First-principles data

Within r2SCAN+rVV10, a neutral phosphorus antisite on the antimony site (site 2 of 3) in ordered InP0.625Sb0.375 [Pm, No. 6] (relative to the pure elements, supercell of 32 atoms) is found to have an E_f of -0.52 eV.
Within r²SCAN, ordered Hg0.2Zn0.8S0.6Te0.4 [Cm, No. 8] is found to have an E_form of -0.66 eV/atom.
Within optPBE-vdW, a phosphorus-for-tellurium substitution (site 5 of 6) in a sheet of Bi2SbGaTe6 (1 in every 12 substituted) (remark: doubtful: the cells may differ in a second way, such as a distortion that only some of them made, so their differences needn't come from the stated change) is found to have a calculated widest DOS gap near the Fermi level EF of 0.452 eV.
A gallium-for-mercury substitution in Cu2HgI4 [P-42m, No. 111] (1 in every 4 substituted) was studied in HSE06 (remark: doubtful: it includes the strain energy of another functional's geometry), where its substitution energy E_sub equals 0.40 eV.
Within r²SCAN, an iron-for-zinc substitution in stannite-type Cu2ZnSnS4 (1 in every 4 substituted) is found to have a net spin magnetisation per cell of 4 Bohr magnetons and a maximum atom-resolved spin moment of 3.295 Bohr magnetons.
A tantalum-for-zirconium substitution (site 1 of 2) in ordered ZrPtSe3.5Te0.5 [P3m1, No. 156] (1 in every 6 substituted) was studied in r²SCAN (remark: doubtful: it includes the strain energy of another functional's geometry), where its substitution energy E_sub equals 2.35 eV.
Within AM05, ZrTa2Nb3 [P4/mmm] is found to have a density of states N(E) averaged over approximately EF ± 0.2 eV of 1.532 states/eV per atom.
Ni3PtSi8 [Pm-3m, No. 221] was studied in PBEsol, where its density of states N(E) averaged over approximately EF ± 0.4 eV equals 0.286 states/eV per atom, its max. Γ phonon freq. (computed cell) equals 433.9 cm⁻¹ and its enthalpy of mixing ΔH_mix from the Fm-3m end members NiSi2 and PtSi2 equals 18.55 meV per atom.
BaFe2P2O8 [R-3, No. 148] was studied in CHGNet 0.3.0 (machine-learned potential), where its elastic stiffness coefficient c44 equals 20.89 GPa, its νH equals 0.303, its polycrystalline longitudinal sound velocity equals 4.211 km s⁻¹, its vt (polycrystal) equals 2.239 km s⁻¹ and its Debye temperature ΘD from the average sound velocity equals 316.9 K.
A gallium-for-zinc substitution (12-fold site) in Zr3Zn3N [Fd-3m, No. 227] (1 in every 12 substituted) was studied in PBEsol, where its substitution energy E_sub equals -0.51 eV.
A neutral Co vacancy (next to 6 Co and 6 Ni) in Co5Ni4 [I4/mmm] (27-atom cell) was studied in r²SCAN, where its density of states N(E) averaged over approximately EF ± 0.4 eV equals 0.968 states/eV per atom, its spin polarization near the Fermi level equals -72.29 %, its net spin magnetisation per cell equals 34.57 Bohr magnetons and its maximum atom-resolved spin moment equals 2.055 Bohr magnetons.
Within LDA, a neutral strontium vacancy in SrLaRu2Ge2 [P4mm, No. 99] (24 atoms/cell) is found to have a density of states N(E) averaged over approximately EF ± 0.4 eV of 0.566 states/eV per atom.
Within LDA, BaSrBi [P4/nmm, No. 129] is found to have a volume per atom of 38.8 A^3/atom.
Within r²SCAN, an aluminum-for-nickel substitution (site 3 of 3) in NbNi7 [P-6m2, No. 187] (1 in every 21 substituted) is found to have a substitution energy E_sub of -1.10 eV.
Pb substituting for Al (site 2 of 2) in Ga4Al3As7 [P1] (1 in 6) was studied in TASK (remark: doubtful: the moment doesn't fit the electron count, so bands are partly filled on this k-mesh), where its net spin magnetisation per cell equals 0.836 Bohr magnetons and its maximum atom-resolved spin moment equals 0.096 Bohr magnetons.
Within r²SCAN, VCoAs (001) [Pnma, No. 62] (t_film = 3.4 Å) is found to have a density of states N(E) averaged over approximately EF ± 0.2 eV of 0.975 states/eV per atom, a spin polarization near the Fermi level of -9.57 % and a maximum atom-resolved spin moment of 1.260 Bohr magnetons.
Zr5Fe4Rh (110) [P4/mmm, No. 123] (t_film = 6.7 Å) was studied in PBEsol, where its density of states N(E) averaged over approximately EF ± 0.2 eV equals 1.177 states/eV per atom, its spin polarization near the Fermi level equals -37.02 % and its maximum atom-resolved spin moment equals 1.476 Bohr magnetons.
Within HSE06, a phosphorus-for-selenium substitution in a sheet of TeSe2 (1 in every 24 substituted) is found to have an E_vac − EF of 5.58 eV.
Within HISS, WRu3CoSi5 [P4mm, No. 99] is found to have a density of states N(E) averaged over approximately EF ± 0.2 eV of 0.361 states/eV per atom.
Within PET-OMat-S (machine-learned potential), Sr3Au2Al7 [R-3m, No. 166] (remark: without LO-TO splitting) is found to have a highest-frequency Γ mode without LO–TO splitting of 291 cm⁻¹.
VW8 (110) [I4/mmm, No. 139] (t_film = 6.6 Å) was studied in HSEsol, where its calculated band-gap energy equals 0.00 eV.
Within r²SCAN, Lu substituting for Ba in Ba2LaRuO6 [P-1] (1 in 6) (remark: not the ground state) is found to have an a-axis lattice constant of 5.943 angstrom, a cell length b of 6.031 angstrom, a lattice constant c of 6.056 angstrom, a mean distance between the dopant and its 12 nearest neighbours of 2.904 angstrom and an atomic volume change ΔΩ/Ω0 of -2.680 %.
Within HSE06, the (11-20) surface of Na2SrO2 [P-3m1] (9.4 Å film) is found to have a mean NN distance of 2.320 angstrom, a slab thickness d between the centres of the outermost atoms of 7.697 angstrom and a shortest interatomic contact of 2.207 angstrom.
A neutral nickel antisite on the tin site (site 2 of 2) in Ni3Ag3Sn2 [Pmm2, No. 25] (32 atoms/cell) was studied in HISS, where its density of states N(E) averaged over approximately EF ± 0.4 eV equals 0.369 states/eV per atom.
Within WC, Mo substituting for Ti (site 1 of 2) in D024 TiPt3 [P63/mmc] (1 in 8) is found to have a density of states N(E) averaged over approximately EF ± 0.4 eV of 0.623 states/eV per atom.
Within HSE06, a (11-20)-oriented film of PbTe (film thickness ~11 Å) is found to have a valence band maximum below the vacuum level of 4.40 eV.
Within SCAN, a sodium-for-iridium substitution in Ca5Ir3O12 [P-62m, No. 189] (1 in every 6 substituted) (remark: doubtful: it includes the strain energy of another functional's geometry) is found to have a substitution energy E_sub of 1.42 eV.
Within PBEsol, a neutral Pt vacancy in YPt2Al3 [P-3m1] (54-atom cell, from the pure elements) is found to have an E_f of 2.56 eV.
Sc2S2Se (100) [Immm, No. 71] (t_film = 3.7 Å) was studied in rev-vdW-DF2, where its E_vac − E_CBM equals 4.41 eV.
Ti4TaN4 (100) [I4/m, No. 87] (t_film = 6.6 Å) was studied in WC, where its calculated band-gap energy equals 0.00 eV.
KAs2 [C2/m, No. 12] was studied in PBEsol, where its E_form equals -0.32 eV/atom. Experiment gives KAs2 (phase not stated) a formation enthalpy of -127.2 kJ/mol (298 K).
A neutral antimony antisite on the scandium site (next to 4 Sb and 2 Se) in Sc4Sb3Se [Cmmm, No. 65] (32 atoms/cell) was studied in r²SCAN, where its density of states N(E) averaged over approximately EF ± 0.4 eV equals 0.331 states/eV per atom.